Compound	Case	Functional	Remark	Interatomic distance of the F-Si bond (adsorbate to substrate) [Å]	Height along the surface normal, measured from the adsorbate-free slab's topmost heavy atom [Å]
Si(111) surface with each topmost Si atom capped by one CH3	F atom (bonded to Si of the surface) of reacted ClF3 (split into ClF (with no bond to the surface), CH3F (with CH3 from the slab, with no bond to the surface) and F (on Si)), adsorbate coverage of 0.87 per nm²	r²SCAN+rVV10	other products may be lower	1.64	-0.4